First-principles data

## Ga1 In1 O4 Zn1 [P2/m], V_Ga, Ga and Zn ordered in rows, charge -2, spin 1/2, about Cs symmetry, nucleus: In with 6 O at 2.10 to 2.25 Å, 3.49 Å from the atom with the most spin
PBEsol on HSE06 geometries results
remark: this charge is never the stable one; a lower, rearranged state exists; the state is in doubt
quadrupole coupling eQVzz/h of ¹¹⁵In: 190 MHz
net spin on the atom (in its Voronoi cell): -0.001 electrons

## bixbyite In2O3 [Ia-3], Ti on In's site next to a vacancy of In, charge -1, spin 1/2, on the In site with 6 O at a mean 2.18 Å and the In site with 6 O at a mean 2.19 Å, about C1 symmetry, nucleus: In with 6 O at 2.16 to 2.20 Å, 2.2 Å from the atom with the most spin
r2SCAN on HSE06 geometries results
remark: this charge is never the stable one
quadrupole coupling eQVzz/h of ¹¹⁵In: 159 MHz
net spin on the atom (in its Voronoi cell): -0.006 electrons